First-principles data

rhombohedral V₂MoC₂ (#166)
functional: DFT (PBEsol)
remark: without LO-TO splitting
top zone-centre optical mode: 652 cm⁻¹